DFT results

| formula | space group | theory | result |
|---|---|---|---|
| Na3MnCr3S8 | No. 166 | DFT-r2SCAN | n-type DOS effective mass 0.81 m₀; effective density of states in the conduction band at 300 K 1.8e+19 per cm³; separation between the lowest conduction band and the next one of the same spin 0.72 eV; absolute energy difference between the majority- and minority-spin conduction band edges 0.81 eV; effective hole mass 5.8 m₀; m_h* (DOS) 7.8 m₀ |
| Ca2Pd3O8 | No. 166 | DFT-r2SCAN | n-type DOS effective mass 6.0 m₀; effective density of states in the conduction band at 300 K 3.7e+20 per cm³; energy separation between the two lowest conduction bands 0.33 eV; effective hole mass 5.3 m₀; m_h* (DOS) 5.4 m₀; effective density of states in the valence band at 300 K 3.1e+20 per cm³ |